r2SCAN run on Ca2PdAu3In2 in P3m1, #156, calcium-site strontium (14-fold site), 1 in 8 finished: density of states within about 0.4 eV of the Fermi energy = 0.416 states/eV per atom
r²SCAN+D3(BJ)-ATM+SOC run on Ca2MgPt4Al3 in P-4m2, #115, magnesium-site cadmium, 1 in 4 finished: density of states within about 0.4 eV of the Fermi energy = 0.389 states/eV per atom